Calculated properties

Formula & Space group & Case & Functional & Remark & Result \\
\hline
gas-phase reaction [Nb(NMe2)5]2 → 2 Nb(NMe2)5 & - & - & PBE0-D3(BJ) & not checked against measurements; the dimer is a loose pair & dissociation enthalpy at 298 K 28.4 kJ/mol; ΔS of reaction at T = 298 K and p = 1 bar 206 J/(mol K) \\
tetragonal (P42/nmc) ZrO₂ co-doped with 6.25 at.% In and 6.25 at.% Nb (cation basis) & - & no applied stress, one SQS realization with cell contents Zr₂₈In₂Nb₂O₆₄ & HSE06 hybrid DFT & not checked against measurements & theoretical electronic band gap (counting any defect levels) 5.0 eV \\
gas-phase dissociative ionization e⁻ + Ag(PMe3) → Ag + PMe3⁺ + 2 e⁻ & - & - & r2SCAN-D4//ωB97X-D3(BJ) & not checked against measurements & thermochemical reaction threshold ΔE(0 K) 8.18 eV \\
non-crystalline SiC hydrogenated to 42 at.% H (cell formula Si₄₀C₄₄H₆₀) & - & reaction Si-Si + H2O → Si-OH + H-Si of one molecule with one Si-Si bond, attack on one representative Si center with 1 H, 1 C and 2 Si neighbors, breaking its 2.4 Å bond to Si with 3 C and 1 Si neighbors at 89°, 111° and 119° to that bond & rev-vdW-DF2 on r2SCAN+rVV10 geometries & the same calculation in r2SCAN+rVV10 missed its lab check on reaction energies; the glass is a bond-switching model & E(product) − E(empty glass) − E(free molecule) 0.37 eV \\
a free-standing (011) film of 8 cation layers cut from polar orthorhombic (Pca21) Hf0.5Zr0.5O2 & - & polar axis c, Hf and Zr in alternate planes, with 1 × (Cl⁻ added on the positive face and H⁺ added on the negative face) per 37 Å² cell & r2SCAN on r2SCAN+rVV10 geometries & not checked against measurements; sensitive to the arrangement of H & vacuum-level shift on going from the negatively to the positively polarised face 2.67 eV \\
gas-phase dissociative electron attachment e⁻ + AsH2(NEt2) → AsH2 + NEt2⁻ & - & - & PBE0-D3(BJ)//ωB97X-D3(BJ) & not checked against measurements & thermochemical reaction threshold ΔE(0 K) 1.53 eV \\
reaction Ni(CH2CHCH2)(Cp)* → Ni(cyclo[CCHCHCHCH])(CH2CHCH2)* + H* on Al/Ni-terminated NiAl(110) precovered with 0.6 Ni(Cp) per nm² & - & in-plane cell area 1.64 nm² & rev-vdW-DF2 & this method puts whole depositions too far uphill & ΔE of reaction with adsorbates at infinite separation -0.77 eV \\
germanium (space group Fd-3m) with a substitutional gallium concentration of 1.4×10²¹ atoms/cm³ (3.12 at.%) & - & periodic dopants in the neutral charge state, undoped r2SCAN lattice vectors, spin-orbit effects omitted, bottom of the conduction band taken at L & r2SCAN meta-GGA & not checked against measurements & dopant scattering strength for holes 0.40 eV from the band edge at scattering vector 0.78 Å⁻¹, as rms matrix element times cell volume 72 eV Å³ \\
F at the Σ13 (431)[-111] symmetric tilt grain boundary in bcc Mo & - & 0.99 solute atoms per nm² & r2SCAN meta-GGA & this method missed its lab check & min. E_seg, E(most stable segregation site) − E(most stable site in bulk Mo) -2.42 eV \\
gas-phase reaction [Sr(NMe2)2]2 → 2 Sr(NMe2)2 & - & - & CCSD(T)//PBE0-D3(BJ) & not checked against measurements & dissociation enthalpy at 298 K 284.1 kJ/mol \\
the reaction SiHCl3* → SiCl3* + H* on Si-terminated CoSi2(111) precovered with 9.0 Cl per nm² & - & 1.12 nm² cell & rev-vdW-DF2 & this method missed its lab check on clean surfaces' barriers; the surface itself rearranges; the barrier may be too high, as the path starts above the reactants' lowest state; the layer rearranges into a higher form than its reference, and a lower one may exist; may include a further rebuilding of the surface & reaction barrier measured from the adsorbed reactant 2.66 eV \\
gas-phase reaction AsMe2(SMe) → AsMe2 + SMe & - & - & a collision-limit estimate on r2SCAN-D4//PBE0-D3(BJ) & not checked against measurements & common logarithm of an upper bound on the high-pressure-limit rate constant in s⁻¹ at 200 °C -9.0; common logarithm of an upper bound on the high-pressure-limit rate constant in s⁻¹ at 300 °C -4.3; common logarithm of an upper bound on the high-pressure-limit rate constant in s⁻¹ at 400 °C -1.0 \\
amorphous In-Ga oxide (In:Ga = 1:2) & - & O atom (of a hydroxyl; neighbours Ga at 2.08 Å (which has 6 O), Ga at 2.09 Å (6 O), In at 2.26 Å (4 O); H at 0.969 Å; 0.97 Å from the defect) at interstitial H (charge -1; as a hydroxyl; nearest metals Ga at 2.3 Å, Ga at 2.5 Å, In at 2.7 Å, Ga at 2.9 Å and In at 3.1 Å) & r2SCAN meta-GGA & not checked against measurements; a learned potential made the glass; metals trap two of the electrons, and in HSE06 such forms are almost never as stable as charge +1; without the cell's charged background, about 0.2 eV higher per unit of positive charge; with the core hole its sign may differ & initial-state O 1s core-level binding energy shift relative to the O average in the defect-free film 1.10 eV; initial-state contribution to the O 1s binding energy shift, referenced to the same atom with no defect present 1.51 eV \\
amorphous Ta₂O₅ with 4.7 OH/nm² & - & H2O adsorbed on a full inhibitor layer of acetylacetone (enol) (bound by Hacac + OH* → C5H7O2* + H2O; 3.1 per nm²), A = 1.27 nm² per cell & optB88-vdW//r2SCAN+rVV10 & r2SCAN+rVV10 missed its lab check on layers' densities and losses; one patch of a glass that a learned potential made; the slab has a lower form & molecular ΔE_ads (negative for binding) -0.55 eV \\
gaseous Ge(OAc)2 & - & name: bis(acetato)germanium & ωB97X-D3(BJ) & - & zero-point energy 2.815 eV \\
rhombohedral GaInO₄Zn & R3m, rhombohedral & K_{Ga} defect & r2SCAN with HSE06 band edges + a polaron self-interaction correction & - & zero-phonon line (ZPL) for electron capture at q = -1 1.33 eV; Franck–Condon shift for electron capture at charge -1 1.06 eV; ⟨ħω⟩ (e⁻ capture, initial q = -1) 41 meV; lower-bound estimate of the Huang–Rhys parameter S for electron trapping in charge state -1 26.0; classical barrier for nonradiative electron capture in the -1 charge state 0.02 eV \\
unsupported w-ZnO(10-10) film (P6_3mc, 6 cation layers) & - & biaxial strain ε = +2%, bare surfaces & one-shot HSE06 on r2SCAN+rVV10 orbitals and geometries & this method missed its lab check; the k-mesh can miss a band edge & ionisation energy from the bulk band edge (mean of both faces) 7.17 eV \\
clean TiSi₂(001) with the C54 structure & - & MoO2Cl2 adsorbed on a full inhibitor layer of (dimethylamino)trimethylsilane (bound by SiMe3(NMe2) → SiC3H9* + C2H6N*; 1.3 per nm²), less one molecule per cell,, lateral cell area 1.57 nm², under 10 Pa of gas & transition-state theory on r2SCAN+rVV10 & not checked against measurements; the slab has a lower form; with estimated vibrations & lg θ_eq for molecular adsorption at 400 °C, with no reactions considered 0.0 \\
bare TiN(100) & - & surface Ti atom (bonded to 5 N, and to N of the adsorbate; 0.1 Å below the adsorbate-free surface's top heavy atom) beside intact adsorbed trimethyl(pyrrolidino)silane, coverage 0.86 per nm² & r2SCAN ΔSCF on r2SCAN+rVV10 geometries & its lab check passed, but had no case like this & Ti 2p3/2 CLS relative to the substrate component 0.18 eV; ΔBE_initial(Ti 2p3/2) vs. substrate peak 0.28 eV; Ti 2p3/2 core-level shift from the substrate line (final-state part only) -0.10 eV \\
aqueous [Ru(C₄H₅NO₄)(H₂O)₃]⁺ ion & - & octahedral, doublet, ligand bound by 1 amine N and 2 carboxyl O; ligand, in any protonation state: iminodiacetate & B3LYP-D4/C-PCM with 12 explicit outer waters & - & average distance from ruthenium to the coordinated carboxyl oxygen 1.998 Å; mean coordination bond length ⟨Ru–N(amine)⟩ 2.085 Å; mean ruthenium–oxygen distance for inner-sphere water ligands 2.088 Å; number of H-bonds donated to outer-shell waters 7; number of HOH···solute hydrogen bonds from the outer waters 4 \\
an extra F atom in amorphous W2N & - & mean over cells, without zero-point energy & PBEsol on rescaled r2SCAN geometries & not checked against measurements; the glass itself settled at a site, which makes this unsure; a most stable site has a host atom moved to another place, and a lower one may have been missed; a cell of the glass isn't fully settled; a learned potential made the glass & energy of solution per solute atom at the most favorable site with respect to gas-phase F₂ -2.80 eV \\
a-MoO₃ surface (4.1 OH nm⁻²) representing the native oxide of molybdenum & - & acetylacetone (enol) adsorbed, A = 1.46 nm² per cell & transition-state theory on optB88-vdW//r2SCAN+rVV10 & not checked against measurements; a structure isn't fully relaxed; one patch of a glass that a learned potential made & Arrhenius E_des for intact molecular desorption at 250 °C 1.01 eV; log10[k_des,mol (s⁻¹)] at 150 °C 6.5; log10[k_des,mol (s⁻¹)] at 250 °C 8.8; log10[k_des,mol (s⁻¹)] at 350 °C 10.3; log10[k_des,mol (s⁻¹)] at 450 °C 11.4 \\
monoclinic O₂Zr & P2₁/c, monoclinic & V_{Zr} defect, charge -3, spin 1/2, about C1 symmetry, nucleus: Zr with 7 O at 1.96 to 2.32 Å, 4.68 Å from the atom with the most spin & r2SCAN on HSE06 geometries & this charge is never the stable one & C_Q(⁹¹Zr) -39.7 MHz; integrated spin magnetization in the atom's Voronoi volume 0.001 electrons \\
[Ta(O₂)(OH)₅]2- (solvent: water) & - & pentagonal bipyramidal, singlet, ligand bound by 2 O; ligand, in any protonation state: peroxide & ωB97M-V/SMD//B3LYP-D4 with 12 explicit outer waters & - & total outer-water charge (IAO) -0.67 e \\